InAlPSb [P3m1], on the lattice of GaAlPSb | PBE | density of states within about 0.2 eV of the Fermi level 0.117 states/eV per atom
LiNi2Si [Fm-3m] | LDA (VWN) | density of states within about 0.2 eV of the Fermi level 0.569 states/eV per atom | mean Fermi velocity 5.218 10⁵ m/s
rock-salt hafnium monocarbide [Fm-3m], pressure: 12 GPa | PBEsol | density of states within about 0.2 eV of the Fermi level 0.142 states/eV per atom | shear modulus (Hill average) 214.2 GPa | Young's modulus (Hill average) 520.0 GPa | elastic constant C11 661.8 GPa | elastic constant C12 122.9 GPa | elastic constant C44 183.7 GPa [measured: HfC (B1 NaCl, Fm-3m) at ambient pressure: C11 500 GPa (298 K), C12 114 GPa (298 K), C44 180 GPa (298 K); HfC (Fm-3m) at ambient pressure: Young's modulus 460 GPa; HfC (NaCl type, Fm-3m) at ambient pressure: shear modulus 182 GPa (298 K, sample density 11.94 g/cm3, not fully dense)]
TiCuAl [P3m1], same cell size and shape as NiCuAl | r2SCAN | density of states within about 0.2 eV of the Fermi level 0.461 states/eV per atom | mean Fermi velocity 2.636 10⁵ m/s